Computed values

crystal  case  theory  remark  energy of the highest occupied electronic state in the slab's upper half, with the vacuum level at zero [eV]  conduction band minimum of the slab's upper half relative to vacuum [eV]
GaN(10-10) slab, initially bare, with H surface coverage of 12.2 atoms per square nanometre  0.99 nm² surface cell  HSE06//r2SCAN+rVV10  -  -6.67  -1.92
initially bare α-quartz SiO2(0001), closed by siloxane bridges, after replacing 7.0 O per nm² by S  1.44 nm² surface cell  r2SCAN+rVV10  -  -6.58  -2.54
HF/α-MoO3(010) adsorption system (7.0 molecules nm⁻², initially clean surface)  1.29 nm² surface cell  r2SCAN+rVV10  a rebuilt layer, which a real surface needn't reach; the slab may be too thin  -8.76  -6.10
MgO(111) fluorinated to 13.1 bridging F per nm², then loaded with 1.1 adsorbed HF per nm²  0.92 nm² surface cell  r2SCAN+rVV10  -  -8.93  -2.69
Cl-capped Ge(100)-(2×1) dimer surface, one Cl per dimer atom, after F substitution of 1.6 Cl per square nanometre  1.28 nm² surface cell  HSE06//r2SCAN+rVV10  r2SCAN+rVV10 missed its lab check on level shifts  -6.82  -5.10
N/Si(100), coverage 10.2 N nm⁻², adsorbed on the clean p(2×2) buckled-dimer reconstruction  1.18 nm² surface cell  r2SCAN+rVV10  a rebuilt layer, which a real surface needn't reach; this method missed its lab check on level shifts  -4.74  -4.24
initially bare β-Si3N4(10-10), after adsorbing 1.5 H per nm²  1.32 nm² cell  HSE06//r2SCAN+rVV10  -  -5.64  -2.67
(10-10)-oriented wurtzite ZnO with 3.0 HCl/nm² adsorbed on a previously adsorbate-free surface  1.34 nm² surface cell  r2SCAN+rVV10  -  -6.78  -5.03
HF/α-Al2O3(0001) adsorption system (2.9 molecules nm⁻², initially clean surface)  1.37 nm² surface cell  r2SCAN+rVV10  -  -8.34  -2.73
initially bare WO3(001) (monoclinic phase) + 1.8 HCl/nm² adsorbed  1.08 nm² surface cell  r2SCAN+rVV10  -  -7.75  -6.37
rutile SnO2 with 3.1 substitutions per nm² (2 Br for one O) on its originally clean (110) facet  1.29 nm² surface cell  HSE06//r2SCAN+rVV10  sensitive to the slab's thickness  -7.54  -5.40
Si0.5Ge0.5(100)-(2×1), with one H on each dimer atom, after adsorbing 3.3 HCl per nm²  1.23 nm² surface cell  r2SCAN+rVV10  a rebuilt layer, which a real surface needn't reach; one random arrangement of the alloy; this method missed its lab check on level shifts  -5.50  -3.89
initially bare rutile GeO2(110), after replacing 5.6 O per nm² by S  1.07 nm² surface cell  HSE06//r2SCAN+rVV10  a rebuilt layer, which a real surface needn't reach; sensitive to the slab's thickness  -7.51  -4.71
4H polytype SiC(11-20), adsorbed Cl coverage 11.2 nm⁻² on the initially clean surface  1.07 nm² surface cell  r2SCAN+rVV10  a rebuilt layer, which a real surface needn't reach; this method missed its lab check on level shifts  -5.47  -4.46
bixbyite Y2O3(111) − 3.1 O/nm² + 3.1 S/nm² (exchange on the bare surface)  1.94 nm² surface cell  r2SCAN+rVV10  -  -6.46  -3.46
GaAs(110) slab, initially bare, with Br surface coverage of 1.5 atoms per square nanometre  1.35 nm² surface cell  r2SCAN+rVV10  this method missed its lab check on level shifts  -5.56  -4.40
initially bare HfO2(-111) (monoclinic phase) + 3.1 HCl/nm² adsorbed  1.31 nm² surface cell  r2SCAN+rVV10  a rebuilt layer, which a real surface needn't reach  -7.37  -2.66